{"formula": "HfSe2(0001) [P-3m1]/K3As(0001) [P63/mmc] interface", "xc": "r2SCAN+rVV10", "work of separation per unit area [J/m^2]": 0.612, "minimum interfacial distance [angstrom]": 3.14, "interfacial dipole shift [eV]": 3.00}
{"formula": "SrN2O6(100) [Pa-3]/XeIF7(001) [I4/m] interface", "xc": "r2SCAN+rVV10", "work of separation per unit area [J/m^2]": 0.160, "minimum interfacial distance [angstrom]": 2.68, "interfacial dipole shift [eV]": 0.828}
{"formula": "Pm-3n Nb3Ge(111) on R-3m CsICl2(01-12)", "xc": "r2SCAN+rVV10", "remark": "this method failed a lab check: work of separation", "work of separation per unit area [J/m^2]": 2.34}
{"formula": "Li(100) [Im-3m]/ZrRh3(100) [Pm-3m] interface", "xc": "r2SCAN+rVV10", "work of separation per unit area [J/m^2]": 2.88, "minimum interfacial distance [angstrom]": 2.53, "contact potential difference Φ(Li) − Φ(ZrRh3) [eV]": -1.81}
{"formula": "Nb4O5(100) [P42/nmc]/Ag2O(110) [Pn-3m] interface", "xc": "r2SCAN+rVV10", "remark": "this method failed a lab check: work of separation", "work of separation per unit area [J/m^2]": 4.69}
{"formula": "CuAu3(100) [Pm-3m]/CdZnTe2(001) [P-4m2] [zincblende (100)] interface", "xc": "r2SCAN+rVV10", "remark": "this method failed a lab check: work of separation", "work of separation per unit area [J/m^2]": 1.10}
{"formula": "WSi2(001) [I4/mmm]/Hf3Te2(001) [I4/mmm] interface", "xc": "r2SCAN+rVV10", "work of separation per unit area [J/m^2]": 0.577, "minimum interfacial distance [angstrom]": 2.99, "contact potential difference Φ(WSi2) − Φ(Hf3Te2) [eV]": 0.535}
{"formula": "P63/mmc LiNbO2(0001) on Pnnm RuSb2(010)", "xc": "r2SCAN+rVV10", "work of separation per unit area [J/m^2]": 0.709, "minimum interfacial distance [angstrom]": 2.78, "interfacial dipole shift [eV]": -3.13}
{"formula": "TeO3(01-12) [R-3c]/BAs(110) [F-43m] interface", "xc": "r2SCAN+rVV10", "work of separation per unit area [J/m^2]": 2.61, "minimum interfacial distance [angstrom]": 1.38, "interfacial dipole shift [eV]": 3.56}
{"formula": "MgO2H2(0001) [P-3m1]/MoTe2(0001) [P63/mmc] interface", "xc": "r2SCAN+rVV10", "work of separation per unit area [J/m^2]": 0.269, "minimum interfacial distance [angstrom]": 2.66, "interfacial dipole shift [eV]": -0.229}
{"formula": "ZrTe(10-11) [P-6m2]/ZnO(11-20) [P63mc] interface", "xc": "r2SCAN+rVV10", "remark": "this method failed a lab check: work of separation", "work of separation per unit area [J/m^2]": 2.08}
{"formula": "Fm-3m ZrN(100) on P63/mmc Cr2AlC(0001)", "xc": "r2SCAN+rVV10", "work of separation per unit area [J/m^2]": 2.88, "minimum interfacial distance [angstrom]": 2.23, "contact potential difference Φ(ZrN) − Φ(Cr2AlC) [eV]": -2.54}
{"formula": "two-layer GeTe slab", "xc": "r2SCAN+rVV10", "separation energy per unit area [J/m^2]": 0.318, "shear-mode force constant per unit area [GPa/nm]": 71.8, "vertical gap between the layers' outermost atomic centres [angstrom]": 2.43}
{"formula": "Pm-3m HoRh(110) on Fm-3m Ir2P(110)", "xc": "r2SCAN+rVV10", "work of separation per unit area [J/m^2]": 3.75, "minimum interfacial distance [angstrom]": 2.36, "contact potential difference Φ(HoRh) − Φ(Ir2P) [eV]": -1.37}
{"formula": "Fm-3m ZrO2(110) on Fm-3m BaO(100)", "xc": "r2SCAN+rVV10", "work of separation per unit area [J/m^2]": 1.23, "minimum interfacial distance [angstrom]": 2.07, "interfacial dipole shift [eV]": 2.53}
{"formula": "K2PtCl4(100) [P4/mmm]/GaAs(111)B [F-43m] interface", "xc": "r2SCAN+rVV10", "work of separation per unit area [J/m^2]": 0.307, "minimum interfacial distance [angstrom]": 2.56, "interfacial dipole shift [eV]": -1.90}
{"formula": "P63/mmc Hf(10-10) on P4/mbm Nb3B2(100)", "xc": "r2SCAN+rVV10", "work of separation per unit area [J/m^2]": 4.27, "minimum interfacial distance [angstrom]": 2.42, "contact potential difference Φ(Hf) − Φ(Nb3B2) [eV]": -0.130}
{"formula": "Fm-3m Pt(100) on Cmcm CaPtO3(011)", "xc": "r2SCAN+rVV10", "remark": "this method failed a lab check: work of separation", "work of separation per unit area [J/m^2]": 2.45}
{"formula": "Im-3m Li(110) on P63/mmc Ti2AlN(10-10), fit 2", "xc": "r2SCAN+rVV10", "work of separation per unit area [J/m^2]": 1.30, "minimum interfacial distance [angstrom]": 2.10, "contact potential difference Φ(Li) − Φ(Ti2AlN) [eV]": -0.882}
{"formula": "Ti2AlN(0001) [P63/mmc]/AlAs(111)A [F-43m] interface", "xc": "r2SCAN+rVV10", "remark": "this method failed a lab check: work of separation", "work of separation per unit area [J/m^2]": 2.74}
{"formula": "NiSi(011) [Pnma]/Pd3Te2(110) [Cmcm] interface", "xc": "r2SCAN+rVV10", "work of separation per unit area [J/m^2]": 2.33, "minimum interfacial distance [angstrom]": 2.31, "contact potential difference Φ(NiSi) − Φ(Pd3Te2) [eV]": -0.118}
{"formula": "TiSi2(111) [Fddd]/In6S7(001) [P21/m] interface", "xc": "r2SCAN+rVV10", "remark": "this method failed a lab check: work of separation", "work of separation per unit area [J/m^2]": 0.873}
{"formula": "HfO2(10-1) [P21/c]/BaTe2(112) [I4/mcm] interface", "xc": "r2SCAN+rVV10", "work of separation per unit area [J/m^2]": 1.10, "minimum interfacial distance [angstrom]": 2.52, "interfacial dipole shift [eV]": 0.0201}
{"formula": "Nb5Se4(100) [I4/m]/RhF3(10-14) [R-3c] interface", "xc": "r2SCAN+rVV10", "remark": "this method failed a lab check: work of separation", "work of separation per unit area [J/m^2]": 2.38}